Formula, Symmetry, Theory, Result
monoclinic TlCaGeBr5, No. 15, r2SCAN+rVV10, calculated band gap 3.4 eV
rhombohedral thallium plutonium hafnium sulfide (Tl3Pu3HfS8), No. 166, r2SCAN+rVV10, volume 28 Å³/atom
monoclinic barium thorium plutonium sulfide (Ba2ThPuS6), No. 14, r2SCAN+rVV10 shifted to the HSE06 gap, refractive index at 589 nm (at 21° from a) 2.63; refractive index at 589 nm (at 56° from c) 2.71; refractive index at 589 nm (along b) 2.77
C3H8CuN2O4, P21/c, r2SCAN+rVV10, calculated least direct gap 1.83 eV